{"formula": "Si(100)-(2×1), with one F on each dimer atom", "case": "etch step (*Si)SiF3 + H2O(g) → *SiH + SiF3(OH)(g) (H2O breaking the last Si-Si back bond; once the site has reacted with 2 F2), 1.18 nm² cell", "xc": "r2SCAN+rVV10", "remark": "not checked against measurements; may include the relief of strain in an etched pit", "reaction energy (from the separated reactants to the separated products) [eV]": -1.12, "reaction energy (from the separated reactants to the adsorbed products, before desorption) [eV]": -1.67, "desorption energy of the gaseous product [eV]": 0.55}
{"formula": "gas-phase dissociative ionization e⁻ + Ge(dmamp) → Ge⁺ + dmamp + 2 e⁻", "case": "dmamp: 1-dimethylamino-2-methyl-2-propoxo", "xc": "ωB97M-V//ωB97X-D3(BJ)", "remark": "not checked against measurements", "thermochemical threshold energy at 0 K [eV]": 11.89}